Simulation summary

Pd (Fm-3m) (-0.75% biaxial strain in the (111) plane) was studied in DFT-r2SCAN, where its density of states within about 0.2 eV of the Fermi energy equals 2.152 states/eV per atom, its average Fermi velocity equals 2.931 10⁵ m/s, its ΔE vs. the undeformed cell equals 1.235 meV/atom and its half-trace of the in-plane stress tensor (compression negative) equals -1.981 GPa.
HfNi6Zn (P-6m2) was studied in HISS, where its density of states within about 0.2 eV of the Fermi energy equals 0.241 states/eV per atom, its spin polarisation near the Fermi level equals -7.57 % and its maximum site-projected spin moment equals 0.439 μ_B.
RuPt2PdSi4 (Pm) was studied in BLYP, where its density of states within about 0.2 eV of the Fermi energy equals 0.262 states/eV per atom.
Within DFT-r2SCAN, Sr3Cd2SnGe (Imm2) is found to have a density of states within about 0.2 eV of the Fermi energy of 0.498 states/eV per atom.
MoCu3Te4 (P-43m) was studied in DFT-PBEsol, where its density of states within about 0.2 eV of the Fermi energy equals 0.767 states/eV per atom.
delta2-molybdenum mononitride was studied in WC, where its density of states within about 0.2 eV of the Fermi energy equals 0.472 states/eV per atom and its average Fermi velocity equals 6.897 10⁵ m/s.
Within DFT (LDA), Fe4Pt3Ni (Pmmm) is found to have a density of states within about 0.2 eV of the Fermi energy of 0.789 states/eV per atom, a spin polarisation near the Fermi level of -28.35 % and a maximum site-projected spin moment of 2.816 μ_B.
TaRu (P4/nmm) was studied in optB88-vdW, where its density of states within about 0.2 eV of the Fermi energy equals 0.896 states/eV per atom and its average Fermi velocity equals 3.202 10⁵ m/s.